DFT results

crystal  case  theory  remark  O 1s binding energy shift without final-state effects, relative to the O average in the defect-free film [eV]  initial-state ΔBE(O 1s) vs. the same atom without the defect [eV]
amorphous-phase InGaZnO4  O atom (bonded to 1 In, 1 Ga and 1 Zn; 3.69 Å from the defect) at interstitial H (charge +1; as a hydroxyl; nearest metals Zn at 2.2 Å, Ga at 2.3 Å, In at 2.4 Å, In at 2.6 Å and Zn at 2.7 Å)  r²SCAN  not checked against measurements; a learned potential made the glass; without the cell's charged background, about 0.2 eV higher per unit of positive charge; with the core hole its sign may differ  0.24  0.20